Computed values

| Crystal | Space group | System | Method | Remark | Result |
|---|---|---|---|---|---|
| Cu<sub>2</sub>AgNi<sub>3</sub>O<sub>6</sub> | C2/m | - | DFT-r2SCAN | doubtful: the cell and its end members may not have kept one structure | energy of mixing ΔE<sub>mix</sub> (reference states: CuNiO<sub>2</sub> and AgNiO<sub>2</sub>, both in space group C2/m) 30.60 meV per atom |
| GeSi<sub>3</sub> | P-4m2 | shear strain of +4.5% between the [100] and [001] directions | DFT-HSE06 | - | theoretical E<sub>g</sub>^dir 1.056 eV |